First-principles data

[B3LYP-D4/C-PCM] aqueous SiH(GeH3)2-GeH3 + OH⁻ reaction (Si–Ge cleavage, SiGe cluster model), associative attack at 1 molar etchant, with 3 more water molecules included explicitly (remark: this method missed its lab check; ωB97M-V's barriers for Ge and SiGe are far above those from measured etch rates): ΔG at 25 °C from the lower to the upper of the two points defining the ωB97M-V barrier = 68.2 kJ/mol
[B3LYP-D4/C-PCM] aqueous cleavage of the Si-Si bond of SiH3-SiH3 (a cluster model of silicon) by F⁻, associative attack at 1 molar etchant, with 3 more water molecules included explicitly (remark: this method missed its lab check): ΔG at 25 °C from the lower to the upper of the two points defining the ωB97M-V barrier = 108.9 kJ/mol